## (SF3)(BF4) (space group R3m), element: S, hole: whole
HSE06, with a whole hole results
energy of the first inflection in the sulfur K-edge XANES calculated with HSE06: 2476.1 eV
S K-edge first-peak energy (HSE06): 2476.6 eV
HSE06 absorption cross section at the first S K-edge peak: 1.397 Mb
photon energy of the most intense S 1s NEXAFS resonance in HSE06: 2476.6 eV